Simulation summary

Formula; Symmetry; System; Theory; Result
Pt3Ag3Te8; R-3m, #166; selenium incorporated on the tellurium sublattice (Se_Te) (next to 1 Ag and 3 Pt), 1 in 16; DFT (r2SCAN); "lattice constant a 8.126 Å; lattice constant c 20.02 Å; average of the 4 shortest interatomic distances from the doping site 2.656 Å; ΔV/V (per-atom volumes) -1.240 %"
Ag4Al7; C2/m, #12; -; DFT (r2SCAN); "lattice constant a 18.78 Å; unit-cell parameter b 2.893 Å; lattice constant c 6.787 Å; crystallographic density Dx 5.735 g/cm3; mean nearest-neighbor separation 2.752 Å; interaxial angle β in the conventional cell 103.1 deg"
Ti5Ge3; P-31m, #162; tin incorporated on the germanium sublattice (Sn_Ge), 1 in 18; DFT (r2SCAN); "lattice constant a 7.573 Å; lattice constant c 5.211 Å; average of the 11 shortest interatomic distances from the doping site 2.832 Å; ΔV/V (per-atom volumes) 1.050 %"
RbLiMoO4; Cc; Zn substituting for Li, 1 in 4; DFT (r2SCAN); "lattice constant a 9.833 Å; unit-cell parameter b 5.662 Å; lattice constant c 10.04 Å; average of the 4 shortest interatomic distances from the doping site 1.933 Å; ΔV/V (per-atom volumes) 0.892 %"
ZnPt20Ag15; Cm, #8; -; DFT (r2SCAN); "lattice constant a 9.333 Å; unit-cell parameter b 8.351 Å; lattice constant c 14.91 Å"
Nb9Te16Se2; Cm, #8; far pair; DFT (r2SCAN); "lattice constant a 15.02 Å; unit-cell parameter b 11.00 Å; lattice constant c 9.557 Å; minimum distance between the two selenium atoms 5.408 Å"
ScAsS3; Pnma, #62; bismuth incorporated on the arsenic sublattice (Bi_As), 1 in 8; r2SCAN+D3(BJ); "lattice constant a 9.487 Å; unit-cell parameter b 3.640 Å; lattice constant c 12.86 Å; average of the 3 shortest interatomic distances from the doping site 2.658 Å; ΔV/V (per-atom volumes) 0.729 %"
Hf4VC5; I4/mmm; -; DFT (r2SCAN); "lattice constant a 3.234 Å; lattice constant c 22.65 Å"